Computed values

Crystal & Case & Functional & Remark & Calculated band gap (counting any defect levels) [eV] \\
\hline
polar o-HfO$_{2}$ co-doped on the cation sublattice with Ba (3.12%) and W (3.12%) & fully relaxed Hf$_{30}$BaWO$_{64}$ supercell, one special quasi-random structure & DFT-HSE06 & not checked against measurements & 3.84 \\